Simulation summary

Cu2BeSnTe4 (space group I-4, no. 82) by the study of doping limits (r²SCAN+rVV10, against HSE06's band edges) → depth of the n-type pinning level below the bottom of the conduction band 0.33 eV, p-type doping limit above the VBM -0.19 eV
CuIn3Sb2Te2 (space group P-4m2), (001) surface by r²SCAN+rVV10 → EA (semi-local DFT) 4.72 eV, ionisation potential from a semi-local functional 4.84 eV